Calculated properties

PBEsol run on diffusion of F along the (11-24)[1-100] symmetric tilt GB in hcp Ru (remark: the same calculation in r2SCAN missed its lab check) finished: substitutional fluorine energy relative to the most stable fluorine state there = 0.00 eV, energy penalty for interstitial occupancy by F relative to its most stable state there = 0.11 eV